Calculated properties

formula; space group; system; method; remark; result
ordered Mg0.125Zn0.875Se; F-43m, #216; P replacing Zn (P_Zn), site 24g of an ordered alloy, 4 Se neighbours, ⟨d⟩ = 2.46 Å; DD-RSH-CAM; a charge may not be stable; "(+3/+2) level relative to the valence band maximum 0.68 eV; (+3/+2) level's depth below the conduction band minimum 2.52 eV; (+2/+1) level relative to the valence band maximum 0.81 eV; (+2/+1) level's depth below the conduction band minimum 2.39 eV"
ordered Hf0.5Zr0.5O2; Pc, #7; Sr-La pair (Sr_Hf–La_Zr), ordered alloy, lowest-energy configuration for each charge state; DD-r2SCAN; "the pair may not be bound; its two charges lie on unlike sites or axes; not checked against measurements"; "(-1/-3) level relative to the valence band maximum 1.75 eV; pressure derivative of the (-1/-3) level position above the valence-band maximum 5 meV/GPa; pressure derivative of the (-1/-3) level depth below the conduction-band minimum 8 meV/GPa"
InAlP2; P-4m2; Zr on In's site; DD-RSH-CAM; "less sure for a partly filled d or f shell; a lower state may be missing; a charge may not be stable; this method missed its lab check"; "(0/-1) level relative to the valence band maximum 2.32 eV; (0/-1) level's depth below the conduction band minimum 0.05 eV"
w-aluminium nitride; -; Ti-Ca pair (Ti_Al–Ca_Al), ground-state configuration in each charge state; hybrid DFT (HSE06); "its two charges lie on unlike sites or axes; not checked against measurements"; "(+1/0) level relative to the valence band maximum 0.54 eV; pressure derivative of the (+1/0) level position above the valence-band maximum 0 meV/GPa; pressure derivative of the (+1/0) level depth below the conduction-band minimum 44 meV/GPa"
rhombohedral LaAlO3; R-3c; Ag on Al's site; G0W0 from r2SCAN + r2SCAN relaxation energies; "less sure for a partly filled d or f shell; r2SCAN misplaces the host's 4f levels; the host's gap may be too narrow; not converged with the cell's size; not checked against measurements"; "(+2/+1) level relative to the valence band maximum 1.17 eV; (-1/-2) level relative to the valence band maximum 3.17 eV"
4H-carborundum; -; Mg-B pair (Mg_Si–B_C), on the quasi-cubic site of C and the quasi-cubic site of Si, net spin 1 μB at charge +2 and 2 μB at charge +1; DFT (r2SCAN); "it has rearranged away from the named sites; one charge is never the lowest (negative U); the same atoms are lower as another defect; this method missed its lab check"; "(+2/+1) level relative to the valence band maximum 1.13 eV; (+2/+1) level's depth below the conduction band minimum 1.47 eV"
zinc-blende cadmium(II) telluride; F-43m, #216; Ba replacing Cd (Ba_Cd); r2SCAN+rVV10 with HSE06 band edges + a polaron self-interaction correction; "spin-orbit coupling matters here, and is left out; may be too deep"; "(+1/0) level relative to the valence band maximum 0.12 eV; (+1/0) level's depth below the conduction band minimum 1.45 eV"
Ge4SeS3; P-1; Bi on S's site, an ordered alloy, on the 2i site with 3 Ge neighbours at a mean 2.43 Å; r2SCAN+rVV10 with HSE06 band edges; "spin-orbit coupling matters here, and is left out; this method missed its lab check"; "(0/-1) level relative to the valence band maximum 0.53 eV; (0/-1) level's depth below the conduction band minimum 1.09 eV"
ordered Mg0.5Zn0.5Se; P-4m2, #115; Al replacing Mg (Al_Mg), ordered alloy; HSE06 + a hydrogenic model with r2SCAN's band mass; "the host's gap may be too narrow; this method missed its lab check"; "(+1/0) level relative to the valence band maximum 2.90 eV; (+1/0) level's depth below the conduction band minimum 0.04 eV"
alpha-quartz silicon(IV) oxide; P3_221, #154; Sn-Al pair (Sn_Si–Al_Si), total magnetization (μB): 0 for q = -1, 1 for q = -2; hybrid DFT (HSE06); "the same atoms are lower as another defect; the pair isn't bound at some charges"; "(-1/-2) level relative to the valence band maximum 7.31 eV; (-1/-2) level's depth below the conduction band minimum 0.51 eV"
ordered Mg0.5Zn0.5O; Pmc2_1, #26; Co replacing Mg (Co_Mg), ordered alloy; DD-RSH-CAM; "less sure for a partly filled d or f shell; the host's gap may be too wide; this method missed its lab check"; "(+3/+1) level relative to the valence band maximum 0.57 eV; (+3/+1) level's depth below the conduction band minimum 5.16 eV; (+1/0) level relative to the valence band maximum 2.81 eV; (+1/0) level's depth below the conduction band minimum 2.92 eV"
zinc-blende CdS; F-43m; Pd on Cd's site; DD-RSH-CAM; less sure for a partly filled d or f shell; "(0/-1) level relative to the valence band maximum 1.87 eV; (0/-1) level's depth below the conduction band minimum 0.81 eV"
single oxygen atom adsorbed on a suspended SnO monolayer; -; -; dielectric-dependent range-separated hybrid r2SCAN; "the adatom has sunk in, nearly as a split interstitial; one charge is never the lowest in HSE06 (negative U); such values missed their lab check"; "(0/-1) level relative to the valence band maximum 3.61 eV; (0/-1) level's depth below the conduction band minimum 2.01 eV; vacuum-aligned ε(0/-1) -3.44 eV"
single Ti adatom on a free-standing 2H MoS2 monolayer with 2% in-plane biaxial compression; -; -; hybrid DFT (HSE06); such values missed their lab check; "(+2/+1) level relative to the valence band maximum 0.46 eV; (+2/+1) level's depth below the conduction band minimum 2.04 eV; vacuum-aligned ε(+2/+1) -5.83 eV"
carbon (C); Fd-3m, #227; substitutional Pt impurity (Pt_C), total magnetization (μB): 1 for q = +1, 0 for q = 0; DFT (r2SCAN); "the spin is unsure; this method missed its lab check"; "(+1/0) level relative to the valence band maximum 2.08 eV; (+1/0) level's depth below the conduction band minimum 2.28 eV"
sinoite (disilicon dinitride oxide); -; vanadium replacing Si, ground-state configuration in each charge state; hybrid DFT (HSE06); not checked against measurements; "(0/-1) level relative to the valence band maximum 3.27 eV; pressure derivative of the (0/-1) level position above the valence-band maximum 34 meV/GPa; pressure derivative of the (0/-1) level depth below the conduction-band minimum 24 meV/GPa"
zinc-blende GaAs; F-43m; F on As's site, net spin 0 μB at charge +2 and 1 μB at charge +1; DFT (r2SCAN); "one charge is never the lowest (negative U); this method missed its lab check"; "(+2/+1) level relative to the valence band maximum 0.50 eV; (+2/+1) level's depth below the conduction band minimum 0.46 eV"
calcium difluoride (CaF2); Fm-3m, #225; Rh replacing Ca (Rh_Ca); hybrid DFT (HSE06); "less sure for a partly filled d or f shell; the host's gap may be too narrow"; "(+2/+1) level relative to the valence band maximum 1.88 eV; (+2/+1) level's depth below the conduction band minimum 7.56 eV; (+1/0) level relative to the valence band maximum 3.44 eV; (+1/0) level's depth below the conduction band minimum 6.00 eV; (0/-1) level relative to the valence band maximum 6.22 eV; (0/-1) level's depth below the conduction band minimum 3.22 eV"
indium monoantimonide-I; -; Ba replacing In (Ba_In); HSE06 + a hydrogenic model with r2SCAN's band mass; "an unsure finite-size correction; not converged with the cell's size; spin-orbit coupling matters here, and is left out; this method missed its lab check"; "(+1/0) level relative to the valence band maximum 0.36 eV; (+1/0) level's depth below the conduction band minimum 0.00 eV"
cubic indium monophosphide; F-43m, #216; Pd replacing In (Pd_In), ground-state configuration in each charge state; DD-r2SCAN; the spin is unsure; "(0/-1) level relative to the valence band maximum 0.78 eV; pressure derivative of the (0/-1) level position above the valence-band maximum -4 meV/GPa; pressure derivative of the (0/-1) level depth below the conduction-band minimum 91 meV/GPa"
magnesium aluminium oxide spinel; -; Sb replacing Al (Sb_Al); hybrid DFT (HSE06); the host's gap may be too narrow; "(+2/0) level relative to the valence band maximum 4.11 eV; (+2/0) level's depth below the conduction band minimum 3.07 eV; (0/-2) level relative to the valence band maximum 6.10 eV; (0/-2) level's depth below the conduction band minimum 1.08 eV"
β-gallium sesquioxide; C2/m, #12; vacancy-Zr pair (V_O–Zr_Ga), with the Ga site 6-coordinated by O (⟨d⟩ = 2.00 Å) and the O site 3-coordinated by Ga (⟨d⟩ = 1.87 Å), net spin moment 1 μ_B at q = +2, 0 μ_B at q = +1, q = +2 metastable; HISS; "one charge is never the lowest (negative U); the pair isn't bound at some charges; this method missed its lab check"; "(+2/+1) level relative to the valence band maximum 2.22 eV; (+2/+1) level's depth below the conduction band minimum 3.18 eV"
c-diindium trioxide; -; vacancy-Sn pair (V_O–Sn_In), In site with O coordination number 6 and average bond distance 2.19 Å, supercell moment 1 μB for charge +2, 0 μB for charge +1; hybrid DFT (HSE06); "one charge is never the lowest (negative U); the pair isn't bound at some charges"; "(+2/+1) level relative to the valence band maximum 2.05 eV; (+2/+1) level's depth below the conduction band minimum 0.56 eV"
an extra Co atom in amorphous Ge2As3Se5; -; mean over cells' lowest sites; r2SCAN+rVV10 on r2SCAN geometries; "not checked against measurements; a learned potential made the glass; the guest binds to a flaw of the glass in some cells"; "(+2/+1) level relative to the valence band maximum 0.00 eV; (+1/0) level relative to the valence band maximum 0.66 eV; (0/-1) level relative to the valence band maximum 0.76 eV"
ordered Sc0.125Al0.875N; Cm, #8; Ar interstitial (Ar_i), ordered alloy; r2SCAN with HSE06 band edges; "the carriers may be the host's own; a lower state may be missing; the guest may have taken a host atom's site; an unsure finite-size correction; the host's gap may be too narrow; not converged with the cell's size"; "(+3/+2) level relative to the valence band maximum 1.27 eV; (+3/+2) level's depth below the conduction band minimum 4.07 eV"
luzonite-type Ga0.75Al0.25As; -; F replacing As (F_As), ordered alloy; G0W0 from r2SCAN + r2SCAN relaxation energies; "not converged with the cell's size; not checked against measurements"; (+2/0) level relative to the valence band maximum 0.74 eV
diamond cubic elemental silicon; Fd-3m, #227; In-Au pair (In_Si–Au_Si), ground-state configuration in each charge state; DD-r2SCAN; the spin is unsure; "(0/-1) level relative to the valence band maximum 0.66 eV; pressure derivative of the (0/-1) level position above the valence-band maximum -3 meV/GPa; pressure derivative of the (0/-1) level depth below the conduction-band minimum -14 meV/GPa"
α-aluminum(III) oxide; R-3c, #167; La-Hf pair (La_Al–Hf_Al), ground-state configuration in each charge state; hybrid DFT (HSE06); not checked against measurements; "(+1/0) level relative to the valence band maximum 6.66 eV; pressure derivative of the (+1/0) level position above the valence-band maximum 11 meV/GPa; pressure derivative of the (+1/0) level depth below the conduction-band minimum 40 meV/GPa"
o-hafnium(IV) oxide; Pca2_1, #29; Sr-C pair (Sr_Hf–C_O), ground-state configuration in each charge state; DFT (r2SCAN); not checked against measurements; "(0/-1) level relative to the valence band maximum 2.44 eV; pressure derivative of the (0/-1) level position above the valence-band maximum 15 meV/GPa; pressure derivative of the (0/-1) level depth below the conduction-band minimum -4 meV/GPa"
zinc-blende ZnS; -; Cl-Ag pair (Cl_S–Ag_Zn), ground-state configuration in each charge state; hybrid DFT (HSE06); not checked against measurements; "(+1/0) level relative to the valence band maximum 0.19 eV; pressure derivative of the (+1/0) level position above the valence-band maximum -8 meV/GPa; pressure derivative of the (+1/0) level depth below the conduction-band minimum 71 meV/GPa"
ordered Mg0.25Zn0.75Se; P-43m, #215; P interstitial (P_i), ordered alloy; DD-RSH-CAM; "a lower state may be missing; the guest may have taken a host atom's site; this method missed its lab check"; "(+3/+1) level relative to the valence band maximum 0.72 eV; (+3/+1) level's depth below the conduction band minimum 2.65 eV"
Al7BN8; Cm, #8; Pt interstitial (Pt_i), ordered alloy; DD-RSH-CAM; "a lower state may be missing; spin-orbit coupling matters here, and is left out; less sure for a partly filled d or f shell; a charge may not be stable; the carriers may be the host's own; this method missed its lab check"; "(-2/-4) level relative to the valence band maximum 5.69 eV; (-2/-4) level's depth below the conduction band minimum 0.21 eV"